compound, case, functional, remark, Zn 2p3/2 chemical shift referenced to the substrate's own Zn 2p3/2 line [eV]
bare amorphous InGaZnO4, "surface Zn atom (bonded to 4 O; 1.8 Å below the adsorbate-free surface's top heavy atom) beside intact adsorbed RuCp2, coverage 0.86 per nm²", HSE06 ΔSCF on r2SCAN+rVV10 geometries, "its lab check passed, but had no case like this; one small patch, and a learned potential made the glass; a bond of the surface opens", 0.29